r²SCAN+rVV10 run on SrPd2Bi (R-3m) finished: ratio of absorption cross-section to particle volume for a small sphere suspended in water at wavelengths of 400 to 700 nm = 26 μm²/μm³, ratio of absorption cross-section to particle volume for a small sphere suspended in water at wavelengths of 700 to 1350 nm = 5.9 μm²/μm³
r2SCAN run on NbPd6Zn (P4/mmm) finished: C11 = 254 GPa, C12 = 162 GPa, C13 = 154 GPa, C33 = 241 GPa, C44 = 103 GPa, C66 = 98.7 GPa
r2SCAN run on Ag3Ga (P-6m2) finished: average Bader charge of Ag = -0.05 e, average Bader charge of Ga = 0.16 e
r²SCAN+rVV10 run on RbLiTlCl3 (P21/m) finished: hull distance = 46 meV atom⁻¹, cohesive energy = 3.29 eV atom⁻¹, volumetric mass density = 3.58 g cm⁻³, heat of formation with spin-orbit effects included = -1.802 eV atom⁻¹